First-principles data

transition-state theory on r2SCAN+rVV10 gives the reaction HfCp(NMe2)3 → C11H22HfN3* + H* (by C-H scission; HfCp(NMe2)3 = (cyclopentadienyl)tris(dimethylamido)hafnium) at a full inhibitor layer of 1,3-dimethylimidazol-2-ylidene (bound by IMe → C5H7N2* + ½ H2; 3.8 per nm²) on bare ruthenium(0001) (1.57 nm² surface unit cell, gas-phase pressure of 10 Pa) (remark: not checked against measurements; from a constrained structure, not a true saddle; the final products' energy is unknown; with estimated vibrations) a log10(r_net / s⁻¹) per site at 150 °C, competing reactions neglected of -40.7, a log10(r_net / s⁻¹) per site at 250 °C, competing reactions neglected of -34.3 and a log10(r_net / s⁻¹) per site at 350 °C, competing reactions neglected of -29.8.
r2SCAN with HSE06 band edges + a hydrogenic model with r2SCAN's band mass predicts that an As_Si center in FeSi-type ruthenium monosilicide (at the chemical-potential limit giving the lowest formation energy, Δμ(As) = -0.67 eV, Δμ(Si) = -1.32 eV (elemental references)) (remark: an unsure finite-size correction; not checked against measurements) has a formation energy at the VBM for charge state 0 of 1.01 eV.
GGA-PBEsol predicts that a 4-atom Zn cluster on bare TiN(111), ending in Ti (lowest heaped or upright form) (remark: the program warned about an electronic state; the slab's magnetism may be an artefact) has a shortest Zn-Zn distance in the cluster of 2.49 Å, a nearest-neighbour distance to surface Ti of 2.67 Å, a net Bader charge of the cluster of -1.50 e, a net Hirshfeld spin moment of the cluster of 0.0 Bohr magnetons and a cluster adhesion energy referenced to the unrelaxed gas-phase cluster in its supported shape (positive means bound) of 5.80 eV.
ωB97X-D3(BJ) gives gaseous BCl2(O2CH)⁺ (doublet, cation of: dichloro(formato)borane) a zero-point vibrational energy (ZPVE) of 0.850 eV, an ω_min (harmonic) of 106 cm-1 and a max. harmonic vib. freq. of 3125 cm-1.
transition-state theory on ωB97M(2)//PBE0-D3(BJ) predicts that the gas-phase reaction GeMe3(OEt) → GeMe3(OH) + C2H4 (remark: not checked against measurements) has a log10 of the first-order rate coefficient at the high-pressure limit, in s⁻¹, at 200 °C of -15.9, a log10 of the first-order rate coefficient at the high-pressure limit, in s⁻¹, at 300 °C of -10.7 and a log10 of the first-order rate coefficient at the high-pressure limit, in s⁻¹, at 400 °C of -7.0.
r2SCAN+rVV10 gives the reaction SiHCl(g) → SiHCl* (addition to dangling bonds; the Si atom bridges the two sites) at two neighbouring top atoms (bare Si and bare Si) on otherwise H-passivated 4H-SiC(0001) (cell cross-section 0.98 nm² parallel to the surface) (remark: its electronic state is in doubt) a zero-point correction to ΔE_rxn, from the separated reactants to the product of 0.12 eV.
r2SCAN+rVV10 predicts that the band of the rock of CH2 bonded to C and N (mixed with the rock of CH3 bonded to C; the lower in wavenumber of 2 such; 3 modes per cell) at the reacting site before the step O-H* + O-Hf(NEtMe)3* → (O)2Hf(NEtMe)2* + HNEtMe (earlier: Hf(NEtMe)4 binds at O-H and loses NEtMe as HNEtMe) on a-SiO₂ (4.1 OH/nm²) (cell covering 1.5 square nanometres) (remark: such values missed their lab check in r2SCAN+rVV10; one small patch, and a learned potential made the glass) has a lowest harmonic frequency in the band of 790 cm-1 and a harmonic vibrational frequency of the band's highest mode of 820 cm-1.
transition-state theory on ωB97M-V//r2SCAN+rVV10 gives the reaction [C2H5O]* + Ru(EtCp)2 → EtCp* + [C2H5O]Ru(EtCp) (Ru(EtCp)2 = bis(ethylcyclopentadienyl)ruthenium) at a full inhibitor layer of ethanol (bound by EtOH + OH* → C2H5O* + H2O; 5.4 per nm²), less one molecule per cell, on amorphous Al₂O₃ surface with an OH density of 7.2 nm⁻² (1.11 nm² surface unit cell, gas-phase pressure of 10 Pa) (remark: not checked against measurements; a higher saddle may lie on the way; from a constrained structure, not a true saddle; one patch of a glass that a learned potential made; the products lie above the transition state; the slab has a lower form; with estimated vibrations) a log k (base 10, k in s⁻¹) for the surface reaction from the adsorbed state at 250 °C of -29.9.
DD-RSH-CAM predicts that La on Si's site in beta-Si3N4 (space group P63/m) (remark: the carriers may be the host's own; this method missed its lab check on levels) has a zero-phonon line for electron capture in charge state 0 of 4.24 eV, a relaxation energy for electron capture in charge state 0 of 1.01 eV, an average phonon energy for electron capture in charge state 0 of 100 meV, a lower limit on the Huang–Rhys factor for electron capture by a center of charge 0 of 10.2, a classical NMP barrier (e⁻ capture, initial charge state 0) of 2.59 eV and a PL band maximum ħω_max for radiative capture of a CBM electron in charge state 0 of 3.23 eV.
HSE predicts that the Cᵢ–Sb_Si pair in silicon-I (charge +2, spin 1/2, about Cs symmetry, nucleus: Si with 4 Si at 2.29 to 2.36 Å, 3.39 Å from the atom with the most spin, mean of 2 alike) (remark: the isotropic part lacks core polarization) has a ²⁹Si A-tensor principal component of least magnitude of -26.4 MHz, a ²⁹Si hyperfine parameter A2 (principal values ordered by magnitude) of -27.0 MHz and a largest-magnitude principal component of A(²⁹Si) of -43.8 MHz.
rev-vdW-DF2 predicts that one Ti atom on free-standing monolayer 1H-TaS2 with O in place of one S of the upper face (remark: not checked against measurements) has a through-layer migration barrier for an atom landing on the upper face, relative to its landing site of 3.41 eV and a through-layer migration barrier for an atom landing on the lower face, relative to its landing site of 3.04 eV.
RPBE//rev-vdW-DF2 predicts that SiH2(CH3)2 adsorbed on Co(0001) (remark: the same calculation in rev-vdW-DF2 missed its lab check; some starts fell apart, so it may be short-lived) has a ΔE_ads (negative for stable adsorption) of 0.20 eV and a ΔEf (vs. CH₄(g), SiH₄(g), H₂(g)) of 0.85 eV.
ωB97M-V//ωB97X-D3(BJ) gives the gas-phase dissociative ionization e⁻ + AlMe2(iPr) → AlMe2⁺ + iPr + 2 e⁻ (remark: not checked against measurements) a thermodynamic threshold energy at 0 K of 9.14 eV.
ωB97X-D3(BJ) predicts that the pre-reaction complex of the gas-phase oxidative addition Rh(CH₂CHCH₂)(CO) + NH₃ → RhH(CH₂CHCH₂)(NH₂)(CO) (singlet state) has a molar entropy at 298 K and 1 bar referenced to the isolated reactants of -141.9 J/(mol K) and a Hirshfeld charge of the first reactant fragment of -0.21 e.
RPBE//rev-vdW-DF2 predicts that the reaction 2 RuAl(s) + Al(C2H5)3(g) → Ru2Al3(s) + 9/4 C(s) + 15/4 CH4(g) (remark: this method missed its lab check, putting depositions too far uphill) has a reaction energy without zero-point or thermal corrections of -2.92 eV, a reaction free energy at 200 °C with each gas at 1 bar of -4.37 eV, a reaction free energy at 300 °C with each gas at 1 bar of -4.64 eV and a reaction free energy at 400 °C with each gas at 1 bar of -4.90 eV.
RPBE predicts that Au self-diffusion along the Σ11 (113)[1-10] symmetric tilt grain boundary in fcc Au (remark: the same calculation in r2SCAN missed its lab check; may depend on the cell's width) has an Em of the Au self-interstitial along [11̄0] of 0.25 eV and an Em of the Au self-interstitial along [332̄] of 0.25 eV.
ωB97M-V//ωB97X-D3(BJ) predicts that the entrance-channel complex of the gas-phase Al(C₂H₅)₃ + N₂H₄ → Al(NH₂NH)(C₂H₅)₂ + C₂H₆ protolysis (singlet state) (remark: not checked against measurements) has a relative enthalpy at 298 K (vs. separated reactants) of -106.4 kJ/mol.
RPBE predicts that vacancy-assisted diffusion of substitutional Nb on Co sites in fluorite-type cobalt disilicide (path: the lowest for long-range travel) (remark: a rival form or path lies close; not checked against measurements) has a ΔP_min, lowest principal value of the transition-state elastic dipole tensor less the orientational average of the ground-state one (P > 0 for expansion) of -2.3 eV, a ΔP2 (ΔP1 ≤ ΔP2 ≤ ΔP3), principal values of the saddle-point elastic dipole minus the orientation-averaged ground-state dipole, positive = expansive of 7.7 eV and a maximum eigenvalue of the elastic dipole difference P_saddle − ⟨Pgs⟩, with ⟨ ⟩ the average over orientations (positive = expansive) of 13.5 eV.
r2SCAN+rVV10 predicts that polar orthorhombic (Pca21) Hf0.25Zr0.75O2 with Sr on 3.12% of the cation sites and compensating vacancies on 1.56% of the O sites (stress-free, one quasi-random Zr24Hf7SrO63 cell, single domain, axis 1 the long one and 3 along the polarization as counted from fluorite) (remark: not checked against measurements) has a second-order elastic constant C44 of 86 GPa, a second-order elastic constant C55 of 83 GPa and a second-order elastic constant C66 of 116 GPa.
LAK on r2SCAN geometries gives an O atom (bonded to 1 In and 2 Ga; 3.66 Å from the defect) at an O vacancy (charge 0; the missing O was bonded to 2 In and 1 Ga; nearest metals In at 1.8 Å, In at 2.3 Å, Ga at 2.6 Å, Ga at 3.0 Å and Ga at 3.3 Å) in amorphous 3:2:1 indium-gallium-zinc oxide (remark: such values missed their lab check; a learned potential made the glass; it may ionize in a larger cell) a nuclear quadrupole coupling constant C_Q of ¹⁷O of 4.63 MHz.
r2SCAN+rVV10//rev-vdW-DF2 gives Ni(CH₃)Cl adsorbed on NiAl(110) exposing both Al and Ni atoms (remark: the same calculation in rev-vdW-DF2 missed its lab check) a formation energy referenced to solid Ni and gas-phase CH₄, HCl and H₂ of -0.06 eV.
PBEsol on HSE06 geometries gives interstitial Ni in wurtzite GaN (space group P63mc) (charge +2, spin 1, about C3v symmetry, nucleus: Ni with 6 N at 2.08 to 2.33 Å and 6 Ga at 2.29 to 2.63 Å, part of the defect and with the most spin) (remark: transition-metal guests' couplings missed their lab check; much of the isotropic part may be the PAW potential's error; the orbital term is left out, and may be large) a Fermi contact term for ⁶¹Ni of 45.4 MHz.
RPBE-D3//r2SCAN+rVV10 predicts that CF2 adsorbed on chlorinated monoclinic HfO2(-111), with 2.3 terminal Cl and 6.9 bridging Cl per nm² (coverage 0.76 per nm², reacted: split into CFCl (with Cl from the surface, on Hf) and F (on Hf), 1 C-F bond opened) (remark: not checked against measurements; other products may be lower) has a reactive adsorption energy relative to the gas-phase molecule (negative = exothermic) of -0.63 eV.
PBEsol on rescaled r2SCAN geometries predicts that C bound to the N vacancy in tetragonal dititanium nitride (space group #136) (C coordinated by 6 Ti, vacancy formation energy included, C from CH₄ releasing H₂, removed N referenced to elemental N) (remark: not checked against measurements) has a dissolution energy neglecting zero-point vibrations of 3.48 eV and a solution energy E_sol with r²SCAN ZPE of 2.94 eV.
PBEsol ΔSCF on r2SCAN+rVV10 geometries predicts that a surface Ru atom (bonded to 6 Al and 4 Ru, and to O of the adsorbate; level with the adsorbate-free surface's top heavy atom; one of 2 alike) beside intact adsorbed OH on bare RuAl(110) surface (1.00 nm⁻² coverage) (remark: its lab check passed, but had no case like this) has a Ru 3d5/2 relative binding energy (substrate line set to zero) of 0.00 eV.
r²SCAN gives an O atom (bonded to 2 Ga and 1 Zn; 2.86 Å from the defect) at an O vacancy holding two H (charge +2; as one H on metal and a hydroxyl; the missing O was bonded to 1 Ga and 3 Zn; nearest metals Ga at 1.7 Å, Zn at 2.1 Å, Zn at 2.2 Å, Zn at 2.7 Å and Ga at 3.0 Å) in amorphous In-Ga-Zn oxide (In:Ga:Zn = 1:3:2) (remark: not checked against measurements; a learned potential made the glass; includes a lasting rearrangement of the glass; without the cell's charged background, about 0.2 eV higher per unit of positive charge; with the core hole its sign may differ) an initial-state oxygen 1s core-electron binding energy minus its mean value in the film without defects of 0.61 eV and an O 1s binding energy shift in the initial-state approximation, relative to the same atom without the defect of 0.52 eV.
HSE predicts that the Hᵢ–N_O pair in monoclinic zirconia (space group #14) (charge +1, spin 1/2, on the O site with 3 Zr at a mean 2.09 Å, about C1 symmetry, nucleus: H with 1 N at 1.03 Å and 2 Zr at 2.38 to 2.45 Å, part of the defect, 1.03 Å from the atom with the most spin) (remark: this charge is never the stable one) has a weakest principal component of the ¹H hyperfine interaction of 8.22 MHz, a middle principal ¹H HFC value by magnitude of -50.7 MHz and a largest-magnitude eigenvalue of A(¹H) of -90.2 MHz.
ωB97M-V without VV10//ωB97X-D3(BJ) predicts that gaseous SnCl4(OH2) (name: aquatetrachlorotin) (remark: not checked against measurements) has a static electronic polarizability (αxx + αyy + αzz)/3 of 15.1 Å³.
ωB97M-V/C-PCM//B3LYP-D4 predicts that the GeH(SiH₃)(OH)-SiH₃ + HO₂⁻ reaction in aqueous solution (Ge–Si bond oxidation, SiGe cluster model) (stepwise oxidation mechanism, 3 additional explicit waters, etchant concentration 1 mol/L) (remark: this method missed its lab check) has a free energy of the pre-reaction complex with respect to the isolated reactants at 25 °C of 24.3 kJ/mol, a free energy of the intermediate before bond cleavage with respect to the isolated reactants at 25 °C of -4.6 kJ/mol, a Gibbs energy of the second transition state relative to the separated reactants (Ge-O forms, Ge-Si breaks and O-O breaks, 25 °C) of 22.3 kJ/mol and a free energy of the product complex with respect to the isolated reactants at 25 °C of -456.9 kJ/mol.
PBEsol with a finer k-mesh on r2SCAN+rVV10 geometries gives a wurtzite AlN(0001) film sandwiched between two Mo(110) electrodes under short-circuit boundary conditions (thickness 12 cation planes, bcc-Mo strained in plane to the ferroelectric, atomically sharp interfaces, monodomain) (remark: the same calculation in r2SCAN+rVV10 missed its lab check; includes any change in the interface's bonding) a ΔΦB for electrons (P away from electrode − P toward electrode) of -0.55 eV.
r2SCAN+rVV10 gives antipolar orthorhombic (Pbca) ZrO2 with La on 6.25% of the cation sites and compensating vacancies on 1.56% of the O sites, with the dopants filling adjacent cation planes in turn, normal to the polar phase's b axis (variable-cell relaxation to zero stress, Zr₃₀La₂O₆₃ supercell) a mean Bader net atomic charge on lanthanum of 2.14 e, a mean Bader net atomic charge on zirconium of 2.68 e and a mean Bader net atomic charge on oxygen of -1.35 e.
harmonic transition-state theory on r2SCAN+rVV10//rev-vdW-DF2 predicts that splitting of chemisorbed CNH₂ into adsorbed NH₂ and adsorbed C on C54-TiSi₂(111) terminated by Si (remark: the same calculation in rev-vdW-DF2 missed its lab check on barriers) has a decadic logarithm of the forward rate coefficient in s⁻¹ at 200 °C of 7.6, a decadic logarithm of the forward rate coefficient in s⁻¹ at 300 °C of 8.5 and a decadic logarithm of the forward rate coefficient in s⁻¹ at 400 °C of 9.3.